r2SCAN run on monoclinic LuNiSn₂ in C2/m, no. 12, spin polarization neglected finished: formation energy = -0.38 eV/atom
the relaxation of a second structure type (r²SCAN) run on MgZnSn in F-43m finished: calculated change of the functional's gap to the ZrBeSi-type form = 0.00 eV, change of volume to the ZrBeSi-type form = -5.5 %
r2SCAN run on Ti3Co5 in Cmmm finished: largest atomic moment = 1.93 μB, magnetisation = 0.59 T, size of the spin polarisation at Fermi level = 54 %, lead of parallel spins over the best other order = 38 meV per magnetic atom
r2SCAN run on orthorhombic Ni₂SnGe in Pbcm, no. 57 finished: formation energy = -0.22 eV/atom
r2SCAN run on TaMnGe in P-62m finished: shear modulus = 94 GPa, Young's modulus = 236 GPa
r²SCAN+DMFT at 600 K with U = 4.2 eV, paramagnetic run on tetragonal bilayer strontium ruthenate in I4/mmm, no. 139, u: 4.2, double counting: following, bands: r2scan, kelvin: 600 finished: paramagnet's gap by DMFT = 0.0 eV, paramagnet's largest lasting local moment along one axis by DMFT = 1.11 μB, largest instantaneous local moment along one axis by DMFT = 1.79 μB
r2SCAN run on tetragonal Na₂GaH₅ in I4₁/amd, no. 141 (remark: the crystal is unstable) finished: energy to give off H2 = -0.12 eV per molecule
HSE06 run on Ga2SiTe in P-4m2 finished: magnetic moment = 0.00 μB/atom